Simulation summary

* gaseous WCl2Br3, name: tribromodichlorotungsten: PBE0-D3(BJ)//ωB97X-D3(BJ) (remark: not checked against measurements) vertical ionization potential 8.42 eV, adiabatic IE 8.28 eV, vertical EA 3.12 eV, EA (adiabatic) 3.41 eV, vertical detachment energy (VDE) of the anion 3.53 eV